Relaxed structures from a DFT study of Zr on Mg's site in MgZn3Se4 (P-43m)

They can include metastable forms and reference structures, such as a clean host or a free molecule. Learned potentials proposed many of the starting structures, and made any amorphous part.

A periodic cell (Mg5Se24Zn18Zr, charge +2), relaxed in r2SCAN:
48
Lattice="-5.7376 -5.7376 5.7376 -5.7376 5.7376 5.7376 -5.7376 0 -11.4751" pbc="T T T"
Se -7.211 -1.47 -9.995
Se -7.214 1.478 -7.187
Zn -8.529 -2.805 -5.799
Mg -5.737 0.003 -5.711
Zn -8.551 2.839 -5.65
Se -9.998 -4.252 -4.266
Se -7.21 -1.475 -4.263
Se -10.002 1.454 -4.275
Zn -2.936 -0.07 -2.938
Zn -8.599 -0.01 -2.861
Zn -5.738 2.852 -2.853
Zn -11.533 -2.81 -2.8
Zn -11.379 2.819 -2.816
Se -7.208 -4.261 -1.482
Se -9.996 -1.481 -1.475
Se -4.293 -1.46 -1.477
Se -12.921 1.473 -1.476
Se -7.218 1.471 -1.476
Se -10.008 4.281 -1.452
Zn -8.605 -2.883 -0.004
Mg -11.441 -0.001 0.001
Mg -5.772 -0.001 -0.008
Zn -8.605 2.856 -0.003
Se -7.203 4.28 1.447
Se -10.002 -4.26 1.476
Se -12.918 -1.459 1.472
Se -7.215 -1.483 1.468
Se -9.993 1.47 1.469
Se -4.29 1.471 1.468
Zn -5.672 -2.805 2.791
Zn -5.827 2.82 2.81
Zn -11.472 2.851 2.847
Zn -14.276 -0.069 2.934
Zn -8.613 -0.011 2.853
Zn -2.927 0.076 2.925
Se -7.209 -4.252 4.257
Se -10.001 -1.474 4.259
Se -4.261 -1.466 4.26
Se -7.207 1.453 4.266
Zn -8.654 2.838 5.641
Zr -5.74 -5.728 5.737
Mg -11.474 0.003 5.708
Mg -5.736 -0.001 5.734
Zn -8.68 -2.807 5.792
Se -7.21 -1.467 7.207
Se -9.993 1.479 7.181
Zn -8.541 0.075 8.541
Se -10.003 -1.464 9.992

A periodic cell (Mg5Se24Zn18Zr, atomic moments summing to 1.3 μB), relaxed in r2SCAN:
48
Lattice="-5.7376 -5.7376 5.7376 -5.7376 5.7376 5.7376 -5.7376 0 -11.4751" pbc="T T T"
Se -10.013 -1.468 -7.194
Se -7.187 1.457 -7.223
Mg -5.724 0 -5.754
Zn -8.574 -2.843 -5.739
Zn -8.58 2.84 -5.744
Se -7.181 -1.449 -4.268
Se -10.002 1.47 -4.268
Se -9.944 -4.201 -4.208
Zn -8.604 -0.004 -2.873
Zn -2.891 -0.001 -2.899
Zn -5.74 2.867 -2.874
Zn -11.472 -2.833 -2.847
Zn -11.473 2.846 -2.846
Se -7.192 -4.259 -1.456
Se -4.26 -1.472 -1.477
Se -10.003 -1.444 -1.45
Se -12.946 1.454 -1.454
Se -7.206 1.472 -1.478
Se -9.998 4.263 -1.473
Zn -8.604 -2.867 -0.004
Mg -11.48 0.002 0.021
Mg -5.732 0.002 -0.026
Zn -8.605 2.863 -0.003
Se -10.017 -4.258 1.449
Se -7.208 -1.445 1.445
Se -4.263 1.453 1.448
Se -12.951 -1.473 1.471
Se -10.003 1.472 1.471
Se -7.212 4.262 1.469
Zn -5.735 -2.833 2.839
Zn -5.735 2.844 2.839
Zn -14.32 -0.001 2.892
Zn -8.606 -0.004 2.868
Zn -2.885 -0.005 2.883
Zn -11.469 2.867 2.866
Se -7.268 -4.2 4.2
Se -4.214 4.207 4.212
Se -10.03 -1.448 4.262
Se -7.207 1.47 4.262
Zr -5.736 -5.723 5.732
Zn -8.638 -2.842 5.731
Mg -5.737 0.012 5.736
Zn -8.627 2.845 5.735
Mg -11.487 0.001 5.751
Se -7.197 -1.468 7.188
Se -10.019 1.46 7.215
Se -7.256 4.208 7.257
Zn -8.587 -0.003 8.586

A periodic cell (Mg5Se24Zn18Zr, charge -2), relaxed in r2SCAN:
48
Lattice="-5.7376 -5.7376 5.7376 -5.7376 5.7376 5.7376 -5.7376 0 -11.4751" pbc="T T T"
Zn -8.51 0.056 -8.649
Se -7.223 1.478 -7.117
Se -10.064 4.255 -7.127
Zn -9.409 -3.559 -6.539
Mg -11.435 0.017 -5.67
Mg -5.734 0.005 -5.672
Zn -8.616 2.848 -5.695
Zr -11.071 -5.311 -5.352
Se -7.185 -1.435 -4.251
Se -12.865 4.284 -4.316
Se -9.942 1.455 -4.199
Se -9.559 -4.051 -3.842
Zn -12.258 -3.573 -3.675
Zn -5.773 -2.754 -2.854
Zn -11.416 2.88 -2.882
Zn -8.531 -0.088 -2.771
Zn -2.82 0.029 -2.832
Zn -14.388 0.07 -2.718
Se -10.033 -1.456 -1.474
Se -12.834 1.516 -1.473
Se -4.214 -1.44 -1.424
Se -7.16 1.512 -1.432
Se -9.965 4.267 -1.408
Se -7.073 -4.242 -1.343
Zn -8.632 -2.783 -0.068
Mg -11.4 0.018 -0.003
Mg -5.697 0.035 0.016
Zn -8.579 2.863 0.044
Se -7.234 -1.394 1.437
Se -4.231 1.527 1.44
Se -9.929 -4.255 1.464
Se -12.876 -1.487 1.472
Se -10.011 1.532 1.523
Se -7.168 4.277 1.507
Zn -11.43 -2.905 2.847
Zn -5.811 -2.775 2.864
Zn -8.602 0.058 2.869
Zn -5.714 2.852 2.894
Zn -14.149 -0.088 3.029
Se -10.019 -1.426 4.23
Se -4.319 -1.309 4.156
Se -7.168 -4.247 4.277
Se -7.182 1.473 4.3
Zn -8.576 -2.807 5.671
Mg -11.386 0.004 5.824
Zn -8.573 2.871 5.766
Se -7.337 -1.315 7.184
Se -10.004 1.539 7.272

A periodic cell (Mg5Se24Zn18Zr, charge -2, atomic moments summing to 1.3 μB), relaxed in r2SCAN:
48
Lattice="-5.7376 -5.7376 5.7376 -5.7376 5.7376 5.7376 -5.7376 0 -11.4751" pbc="T T T"
Se -7.295 -1.541 -9.772
Se -7.16 1.424 -7.178
Zn -8.689 -2.921 -5.772
Mg -5.684 -0.001 -5.68
Zn -8.519 2.815 -5.69
Se -10.116 -4.371 -4.358
Se -12.936 -1.463 -4.26
Se -7.26 -1.511 -4.343
Se -10.025 1.461 -4.274
Zn -11.496 -2.922 -2.907
Zn -8.607 -0.045 -2.904
Zn -5.686 2.808 -2.911
Zn -11.461 2.835 -2.796
Zn -2.319 -0.459 -2.337
Se -7.269 -4.297 -1.506
Se -15.498 -1.54 -1.51
Se -10.027 -1.5 -1.518
Se -4.456 -1.5 -1.54
Se -7.214 1.421 -1.524
Se -10.008 4.253 -1.462
Se -12.947 1.435 -1.438
Zn -8.615 2.794 -0.057
Zn -8.684 -2.928 0.007
Mg -11.491 -0.064 -0.019
Mg -5.695 0.041 0.013
Se -7.226 4.231 1.288
Se -7.227 -1.474 1.372
Se -10.037 1.421 1.431
Se -9.962 -4.319 1.506
Se -12.933 -1.483 1.507
Se -4.33 1.514 1.519
Zn -5.688 -2.855 2.762
Zn -8.652 -0.111 2.825
Zn -14.397 -0.012 2.829
Zn -11.554 2.813 2.811
Zn -2.947 0.091 2.877
Zn -6.211 3.432 3.415
Se -7.287 -4.001 4.204
Se -7.259 1.304 4.214
Se -10.084 -1.462 4.276
Se -4.289 -1.457 4.267
Zn -8.059 3.445 5.216
Zr -6.012 5.49 5.478
Mg -5.765 -0.014 5.723
Zn -8.714 -2.844 5.822
Mg -11.474 0.069 5.758
Se -9.975 1.513 7.154
Zn -8.622 0.075 8.526

A periodic cell (Mg5Se24Zn18Zr, charge -4), relaxed in r2SCAN:
48
Lattice="-5.7376 -5.7376 5.7376 -5.7376 5.7376 5.7376 -5.7376 0 -11.4751" pbc="T T T"
Se -7.167 1.424 -7.157
Zn -8.735 -2.878 -5.791
Mg -5.726 -0.023 -5.638
Zn -8.437 2.735 -5.548
Se -10.173 -4.321 -4.359
Se -7.322 -1.514 -4.3
Se -10.087 1.448 -4.3
Se -12.97 -1.376 -4.186
Se -4.212 1.352 -4.197
Zn -11.47 3.06 -2.986
Zn -11.506 -2.889 -2.9
Zn -5.8 -2.905 -2.852
Zn -8.727 -0.093 -2.881
Zn -5.642 2.621 -2.712
Se -4.389 -1.488 -1.574
Se -12.91 1.74 -1.596
Se -7.324 -4.267 -1.468
Se -7.294 1.26 -1.461
Se -10.064 4.311 -1.501
Se -10.188 -1.445 -1.422
Se -14.643 -0.871 -0.786
Mg -12.002 -0.101 -0.072
Zn -8.831 2.673 -0.132
Zn -8.783 -2.914 0.025
Mg -5.672 -0.061 0.043
Se -7.273 3.957 1.086
Se -10.294 1.316 1.348
Se -7.306 -1.493 1.389
Se -1.552 -1.389 1.477
Se -4.339 1.54 1.569
Se -12.854 -1.63 1.804
Zn -5.793 -2.857 2.83
Zn -8.844 -0.144 2.775
Zn -14.411 0.026 2.82
Zn -2.897 0.08 2.856
Zn -7.535 5.158 3.145
Zn -5.596 3.34 3.33
Se -7.391 1.203 4.089
Se -4.319 -1.404 4.236
Se -7.265 -4.005 4.349
Se -10.1 -1.529 4.358
Zn -7.815 3.443 4.895
Zr -5.795 5.318 5.16
Mg -5.882 0.025 5.649
Mg -11.595 -0.017 5.796
Zn -8.653 -2.807 5.896
Se -10.11 1.525 7.154
Zn -8.689 0.19 8.522

A periodic cell (Mg5Se24Zn18Zr, charge -4, atomic moments summing to 1.2 μB), relaxed in r2SCAN:
48
Lattice="-5.7376 -5.7376 5.7376 -5.7376 5.7376 5.7376 -5.7376 0 -11.4751" pbc="T T T"
Se -7.191 -1.298 -10.01
Se -7.206 1.394 -7.168
Zn -8.721 -2.911 -5.801
Mg -5.746 -0.006 -5.64
Zn -8.473 2.694 -5.514
Se -10.148 -4.336 -4.36
Se -7.344 -1.487 -4.297
Se -10.112 1.423 -4.26
Se -4.241 1.36 -4.177
Zn -11.48 3.07 -2.963
Zn -11.544 -2.917 -2.916
Zn -5.841 -2.886 -2.881
Zn -8.735 -0.085 -2.836
Zn -5.651 2.651 -2.694
Zn -2.078 -0.576 -2.419
Se -4.416 -1.499 -1.564
Se -12.918 1.729 -1.616
Se -7.328 -4.25 -1.465
Se -10.056 4.319 -1.469
Se -10.202 -1.472 -1.425
Se -7.313 1.312 -1.42
Se -14.486 -0.918 -0.808
Mg -11.992 -0.105 -0.081
Zn -8.797 -2.918 0.04
Mg -5.713 -0.066 0.03
Zn -8.801 2.741 -0.049
Se -7.29 4.113 1.18
Se -7.329 -1.48 1.398
Se -10.279 1.338 1.368
Se -4.327 1.496 1.489
Se -12.861 -1.627 1.821
Zn -5.772 -2.858 2.782
Zn -8.816 -0.096 2.808
Zn -14.411 0.028 2.83
Zn -2.937 0.03 2.834
Zn -5.592 3.343 3.126
Se -7.293 1.257 4.077
Se -4.335 -1.429 4.246
Se -7.161 -4.104 4.294
Se -10.071 -1.515 4.368
Zn -7.791 3.44 4.999
Zr -5.587 5.237 5.102
Mg -5.89 -0.02 5.681
Zn -8.609 -2.903 5.8
Mg -11.56 0.033 5.772
Se -10.06 1.605 7.056
Se -7.29 -1.423 7.262
Zn -8.852 0.16 8.517

A periodic cell (Mg5Se24Zn18Zr, charge -3, atomic moments summing to 0.6 μB), relaxed in r2SCAN:
48
Lattice="-5.7376 -5.7376 5.7376 -5.7376 5.7376 5.7376 -5.7376 0 -11.4751" pbc="T T T"
Zn -8.432 0.095 -8.706
Se -7.195 1.495 -7.096
Se -10.068 4.221 -7.121
Zn -9.439 -3.569 -6.543
Mg -11.435 -0.014 -5.676
Mg -5.738 -0.008 -5.691
Zn -8.631 2.831 -5.706
Zr -11.106 -5.288 -5.362
Se -12.855 4.234 -4.304
Se -7.163 -1.43 -4.231
Se -9.933 1.427 -4.205
Se -9.616 -3.968 -3.823
Zn -12.323 -3.559 -3.726
Zn -2.852 0.044 -2.863
Zn -11.414 2.836 -2.891
Zn -5.768 -2.765 -2.838
Zn -8.516 -0.071 -2.768
Zn -14.464 0.137 -2.617
Se -7.092 -4.264 -1.365
Se -10 -1.424 -1.44
Se -4.207 -1.445 -1.425
Se -12.8 1.524 -1.428
Se -7.141 1.523 -1.43
Se -9.966 4.249 -1.415
Zn -8.609 -2.785 -0.068
Mg -11.397 0.02 0.022
Mg -5.698 0.021 0.015
Zn -8.575 2.865 0.045
Se -9.956 -4.243 1.435
Se -4.249 1.524 1.428
Se -12.895 -1.481 1.472
Se -7.2 -1.424 1.452
Se -9.991 1.524 1.541
Se -7.17 4.274 1.508
Zn -11.426 -2.87 2.84
Zn -5.749 -2.808 2.905
Zn -14.254 -0.058 2.944
Zn -8.578 0.025 2.867
Zn -5.702 2.843 2.901
Se -4.277 -1.274 4.136
Se -7.197 -4.273 4.235
Se -9.993 -1.444 4.244
Se -7.181 1.46 4.294
Zn -8.516 -2.829 5.717
Mg -11.396 -0.007 5.803
Zn -8.56 2.865 5.775
Se -7.372 -1.246 7.222
Se -10.012 1.53 7.239

A periodic cell (Mg5Se24Zn18Zr, charge -3, atomic moments summing to 1.8 μB), relaxed in r2SCAN:
48
Lattice="-5.7376 -5.7376 5.7376 -5.7376 5.7376 5.7376 -5.7376 0 -11.4751" pbc="T T T"
Zn -8.541 -0.033 -8.628
Se -7.147 1.398 -7.207
Se -10.075 4.003 -7.121
Zn -9.234 -3.433 -6.217
Mg -5.693 -0.037 -5.716
Zn -8.558 2.74 -5.743
Zr -11.198 -5.394 -5.636
Mg -11.5 -0.067 -5.61
Se -12.835 4.296 -4.287
Se -7.146 -1.43 -4.247
Se -9.923 1.402 -4.223
Se -9.653 -4.01 -3.861
Zn -12.024 -3.411 -3.613
Zn -5.723 -2.774 -2.876
Zn -2.833 0.044 -2.882
Zn -11.374 2.864 -2.888
Zn -8.53 -0.083 -2.787
Se -10.008 -1.441 -1.457
Se -4.18 -1.446 -1.458
Se -7.14 1.521 -1.464
Se -12.767 1.555 -1.476
Se -9.897 4.284 -1.45
Se -7.057 -4.234 -1.37
Zn -8.602 -2.773 -0.075
Mg -5.681 0.022 -0.038
Mg -11.406 0.055 -0.037
Zn -8.546 2.884 0.028
Se -9.95 -4.24 1.415
Se -12.899 -1.468 1.417
Se -7.214 -1.372 1.415
Se -4.204 1.448 1.411
Se -9.974 1.521 1.502
Se -7.138 4.255 1.519
Zn -11.441 -2.855 2.807
Zn -5.759 -2.781 2.81
Zn -8.621 0.015 2.875
Zn -5.714 2.715 2.872
Zn -14.163 -0.018 2.959
Se -7.226 -4.181 4.182
Se -10.033 -1.446 4.237
Se -4.331 -1.352 4.216
Se -7.209 1.402 4.311
Zn -8.523 -2.791 5.719
Mg -11.387 0.003 5.816
Zn -8.507 2.902 5.768
Se -9.988 1.559 7.191
Se -7.384 -1.35 7.272
Zn -9.428 0.554 9.397

A periodic cell (Mg5Se24Zn18Zr, charge -1, atomic moments summing to 0.7 μB), relaxed in r2SCAN:
48
Lattice="-5.7376 -5.7376 5.7376 -5.7376 5.7376 5.7376 -5.7376 0 -11.4751" pbc="T T T"
Zn -8.536 0.072 -8.67
Se -9.933 4.193 -7.258
Se -7.183 1.476 -7.158
Zn -9.411 -3.661 -6.647
Zr -11.201 -5.444 -5.803
Mg -11.399 0.01 -5.723
Zn -8.562 2.847 -5.689
Mg -5.81 -0.065 -5.648
Se -12.884 -1.473 -4.281
Se -7.285 -1.529 -4.271
Se -12.858 4.339 -4.315
Se -9.947 1.477 -4.239
Se -9.919 -4.202 -3.942
Zn -5.801 -2.768 -2.865
Zn -8.514 -0.036 -2.86
Zn -2.946 -0.004 -2.875
Zn -11.412 2.915 -2.906
Zn -14.273 0.032 -2.844
Zn -5.734 2.873 -2.849
Zn -11.482 -2.802 -2.732
Se -12.802 1.491 -1.532
Se -7.159 -4.243 -1.38
Se -4.264 -1.462 -1.43
Se -9.997 -1.389 -1.381
Se -7.195 1.5 -1.429
Se -10.006 4.25 -1.375
Zn -8.617 -2.846 0.022
Mg -5.731 0.016 0.015
Mg -11.479 0.074 0.067
Zn -8.6 2.86 0.061
Se -4.243 1.515 1.423
Se -10.04 -4.257 1.459
Se -7.196 -1.452 1.474
Se -12.946 -1.433 1.518
Se -7.196 4.284 1.516
Se -10.003 1.51 1.553
Zn -5.666 -2.844 2.899
Zn -8.577 0.014 2.875
Zn -5.733 2.828 2.876
Zn -14.307 -0.036 3.046
Se -7.293 -4.212 4.184
Se -4.231 -1.31 4.167
Se -10.007 -1.43 4.272
Se -7.181 1.466 4.301
Zn -8.6 -2.802 5.734
Zn -8.553 2.907 5.742
Mg -11.447 0.014 5.792
Se -9.942 1.491 7.188

A periodic cell (Mg5Se24Zn18Zr, charge +1, atomic moments summing to 0.7 μB), relaxed in r2SCAN:
48
Lattice="-5.7376 -5.7376 5.7376 -5.7376 5.7376 5.7376 -5.7376 0 -11.4751" pbc="T T T"
Se -7.185 1.462 -7.216
Se -9.981 4.208 -7.229
Zn -8.552 -2.823 -5.769
Mg -5.719 0.006 -5.731
Zn -8.558 2.827 -5.708
Se -9.972 -4.204 -4.251
Se -7.192 -1.454 -4.269
Se -9.995 1.456 -4.271
Zn -8.597 -0.006 -2.863
Zn -2.909 -0.033 -2.9
Zn -5.739 2.864 -2.861
Zn -11.49 -2.819 -2.831
Zn -11.425 2.828 -2.836
Se -7.21 -4.256 -1.481
Se -9.998 -1.458 -1.459
Se -4.276 -1.469 -1.47
Se -12.937 1.461 -1.465
Se -7.209 1.476 -1.474
Se -10.001 4.275 -1.471
Zn -8.604 -2.872 -0.004
Mg -11.462 0.005 0.011
Mg -5.748 0.005 -0.015
Zn -8.604 2.864 -0.004
Se -10 -4.256 1.474
Se -12.935 -1.469 1.465
Se -7.211 -1.46 1.453
Se -10 1.477 1.467
Se -4.273 1.465 1.459
Se -7.21 4.276 1.465
Zn -5.716 -2.824 2.82
Zn -5.783 2.833 2.831
Zn -14.302 -0.035 2.894
Zn -8.613 -0.006 2.855
Zn -2.896 0.034 2.893
Zn -11.471 2.864 2.854
Se -7.236 -4.204 4.243
Se -10.019 -1.453 4.261
Se -4.263 -1.462 4.26
Se -7.214 1.457 4.264
Zr -5.74 -5.733 5.739
Mg -11.493 0.005 5.724
Mg -5.736 0.005 5.734
Zn -8.652 2.825 5.701
Zn -8.657 -2.823 5.758
Se -7.21 -1.461 7.206
Se -10.022 1.457 7.208
Se -7.233 4.204 7.23
Zn -8.576 0.031 8.577

A periodic cell (Mg5Se24Zn18Zr, charge -1, atomic moments summing to 0.7 μB), relaxed in r2SCAN:
48
Lattice="-5.7376 -5.7376 5.7376 -5.7376 5.7376 5.7376 -5.7376 0 -11.4751" pbc="T T T"
Se -7.254 -1.523 -9.83
Se -7.171 1.417 -7.173
Zn -8.669 -2.915 -5.771
Mg -5.676 0.004 -5.666
Zn -8.502 2.799 -5.654
Se -10.106 -4.368 -4.362
Se -7.25 -1.512 -4.337
Se -10.011 1.437 -4.265
Se -12.945 -1.468 -4.246
Zn -11.502 -2.931 -2.892
Zn -8.603 -0.073 -2.883
Zn -5.674 2.798 -2.906
Zn -11.448 2.804 -2.805
Zn -2.393 -0.455 -2.435
Se -7.272 -4.293 -1.509
Se -15.55 -1.534 -1.451
Se -10.031 -1.519 -1.505
Se -4.461 -1.481 -1.525
Se -12.957 1.428 -1.452
Se -7.215 1.421 -1.523
Se -10.026 4.25 -1.469
Zn -8.633 2.786 -0.072
Zn -8.683 -2.936 0.016
Mg -11.484 -0.059 -0.02
Mg -5.715 0.062 0.035
Se -7.219 4.238 1.259
Se -7.227 -1.476 1.388
Se -10.03 1.428 1.438
Se -9.93 -4.34 1.538
Se -12.918 -1.484 1.511
Se -4.339 1.522 1.547
Zn -5.66 -2.834 2.72
Zn -8.641 -0.087 2.826
Zn -14.39 -0.031 2.841
Zn -11.552 2.809 2.808
Zn -2.953 0.081 2.882
Zn -6.234 3.428 3.349
Se -7.265 -4.02 4.237
Se -7.247 1.339 4.231
Se -10.057 -1.467 4.273
Se -4.289 -1.47 4.258
Zn -8.11 3.439 5.204
Zr -6.006 5.562 5.453
Mg -5.759 -0.018 5.731
Mg -11.459 0.079 5.726
Zn -8.743 -2.824 5.859
Se -9.967 1.505 7.144
Zn -8.632 0.069 8.522

A periodic cell (Mg11Se48Zn36Zr, charge +2), relaxed in r2SCAN:
96
Lattice="5.7376 11.4751 5.7376 5.7376 5.7376 -11.4751 -5.7376 11.4751 -5.7376" pbc="T T T"
Zn 0.079 14.278 -14.271
Se 1.472 15.748 -12.921
Mg 0.001 11.479 -11.474
Zn -2.839 14.375 -11.484
Mg -0.003 17.217 -11.451
Zn 2.858 20.068 -11.465
Zn 2.799 8.683 -11.394
Zn 2.883 14.345 -11.446
Se 4.267 10.038 -10.005
Se 1.469 12.945 -10.008
Se -1.466 15.75 -9.994
Se 4.27 15.758 -10.003
Se 1.463 18.684 -10.001
Se 4.27 21.472 -10.013
Zn -2.795 11.562 -8.679
Zn -0.008 8.638 -8.577
Zn 2.865 11.505 -8.586
Zn 5.715 14.343 -8.616
Zn 0.034 14.37 -8.615
Zn 2.862 17.216 -8.608
Zn 5.721 20.073 -8.603
Zn 2.872 22.937 -8.621
Zn 2.796 5.825 -8.532
Zn 5.656 8.686 -8.533
Se 4.262 7.218 -7.179
Se 1.482 10.013 -7.204
Se 7.21 10.006 -7.208
Se -1.442 12.955 -7.213
Se 4.275 12.952 -7.2
Se 1.476 15.754 -7.201
Se 7.184 15.753 -7.206
Se 4.259 18.688 -7.204
Se 1.468 21.491 -7.219
Se 7.208 21.478 -7.209
Se 4.268 24.42 -7.215
Zn 8.533 14.283 -5.811
Zn -2.795 14.423 -5.819
Zn 2.856 20.092 -5.758
Mg 0.001 5.741 -5.738
Zn -2.796 8.543 -5.661
Zn 2.86 8.633 -5.703
Zr -5.737 11.471 -5.737
Mg 0.024 11.48 -5.741
Mg 5.736 11.478 -5.736
Zn 2.866 14.345 -5.743
Mg 0.001 17.216 -5.74
Mg 5.711 17.221 -5.735
Se 1.466 7.207 -4.27
Se -1.446 10.011 -4.267
Se 4.275 10.017 -4.262
Se 1.474 12.946 -4.275
Se -4.265 12.965 -4.265
Se 7.209 12.953 -4.267
Se -1.47 15.744 -4.265
Se 9.995 15.74 -4.25
Se 4.257 15.754 -4.27
Se 1.471 18.69 -4.267
Se 7.176 18.696 -4.26
Se 4.26 21.484 -4.27
Zn 0.082 2.945 -2.939
Zn 2.888 5.767 -2.874
Zn 0.027 8.606 -2.856
Zn 5.733 8.607 -2.871
Zn 2.866 11.478 -2.876
Zn 0.01 14.331 -2.88
Zn 5.717 14.354 -2.882
Zn 2.854 17.2 -2.866
Zn -0.077 20.017 -2.945
Zn -2.84 5.736 -2.84
Zn -2.8 11.408 -2.8
Se 1.47 4.301 -1.471
Se -1.466 7.228 -1.466
Se 4.275 7.214 -1.464
Se 1.471 10.02 -1.469
Se -1.472 12.951 -1.473
Se 4.271 12.951 -1.479
Se 1.462 15.735 -1.469
Se 7.205 15.746 -1.478
Se -1.474 18.665 -1.473
Se 4.261 18.683 -1.471
Se 1.484 21.477 -1.482
Mg 0.001 5.773 0.001
Zn 2.859 8.606 -0.024
Mg 0 11.479 -0.001
Mg 5.74 11.484 -0.028
Zn 2.872 14.336 -0.016
Mg 0 17.195 0
Se 4.269 10.016 1.446
Se 7.216 12.958 1.438
Se 1.469 7.228 1.468
Se 1.471 12.953 1.471
Se 4.266 15.74 1.47
Se 1.477 18.66 1.475
Zn 2.845 5.738 2.845
Zn 2.797 11.404 2.797
Se 4.266 12.959 4.265

A periodic cell (Mg11Se48Zn36Zr, atomic moments summing to 1.3 μB), relaxed in r2SCAN with forces of up to 0.11 eV/Å left:
96
Lattice="5.7376 11.4751 5.7376 5.7376 5.7376 -11.4751 -5.7376 11.4751 -5.7376" pbc="T T T"
Zr 0.005 17.21 -17.206
Se 1.469 15.746 -12.95
Mg 0.003 11.481 -11.47
Zn 2.864 14.344 -11.479
Mg 0 17.215 -11.479
Zn 2.867 20.087 -11.468
Se 4.266 10.003 -10.004
Se 1.471 12.948 -10.005
Se -1.469 15.744 -10.008
Se 4.266 15.74 -10.008
Se 1.469 18.683 -10.007
Se 4.268 21.489 -10.007
Zn 5.746 8.64 -8.578
Zn 2.865 11.472 -8.609
Zn -0.004 14.338 -8.608
Zn 5.735 14.343 -8.605
Zn 2.87 17.209 -8.612
Zn 5.728 20.085 -8.611
Zn 2.863 22.944 -8.608
Zn 5.733 25.792 -8.58
Se 4.27 7.21 -7.214
Se 1.467 10.006 -7.207
Se 7.213 10.033 -7.181
Se -1.478 12.946 -7.204
Se 4.265 12.943 -7.209
Se 1.473 15.737 -7.216
Se 7.214 15.743 -7.208
Se 4.273 18.677 -7.211
Se 1.469 21.479 -7.205
Se 7.186 21.501 -7.217
Se 4.257 24.402 -7.188
Mg 0.011 17.215 -5.754
Mg 0.006 5.744 -5.735
Zn 2.866 8.601 -5.741
Mg -0.004 11.477 -5.737
Mg 5.721 11.478 -5.726
Zn 2.868 14.342 -5.739
Zn 8.589 14.324 -5.729
Zn -2.84 14.378 -5.729
Mg 5.743 17.211 -5.737
Zn 2.875 20.076 -5.747
Zn 8.58 20.111 -5.746
Zn 2.865 25.812 -5.73
Se 1.469 7.211 -4.266
Se -1.476 10.009 -4.268
Se 4.259 10 -4.264
Se 1.468 12.946 -4.269
Se 7.188 12.933 -4.26
Se 4.27 15.741 -4.269
Se -1.444 15.771 -4.261
Se 1.477 18.67 -4.288
Se 7.215 18.685 -4.275
Se 4.291 21.468 -4.287
Se -4.21 13.002 -4.211
Se 9.956 15.699 -4.209
Zn 2.865 5.734 -2.872
Zn -0.004 8.606 -2.873
Zn 5.737 8.604 -2.869
Zn 2.863 11.471 -2.868
Zn 0.007 14.349 -2.87
Zn 5.729 14.339 -2.863
Zn 2.867 17.206 -2.875
Zn 0.008 20.061 -2.885
Zn 5.745 20.074 -2.873
Zn 2.896 22.946 -2.902
Zn -2.836 11.481 -2.835
Zn 8.574 17.209 -2.842
Se 1.47 4.265 -1.471
Se -1.47 7.206 -1.469
Se 4.266 7.205 -1.472
Se 1.466 10.002 -1.471
Se 4.264 12.939 -1.465
Se 1.468 15.752 -1.47
Se -1.468 18.688 -1.468
Se 4.287 18.664 -1.481
Se 1.528 21.438 -1.519
Se -1.448 12.961 -1.447
Se 7.19 15.731 -1.447
Mg 0 5.734 0.001
Zn 2.869 8.606 -0.003
Mg 0.002 11.469 0.002
Mg 5.738 11.474 0.005
Zn 2.864 14.348 -0.01
Mg 0.002 17.221 0.002
Zn 2.895 20.055 -0.006
Se 4.258 15.764 1.447
Se 1.469 7.209 1.469
Se 4.267 10.005 1.476
Se 7.201 12.947 1.476
Se 1.452 12.958 1.452
Se 1.472 18.69 1.472
Zn 2.845 11.482 2.844
Zn 5.73 14.374 2.841
Zn 2.87 5.74 2.871
Zn 2.866 17.211 2.866
Se 4.222 12.996 4.221
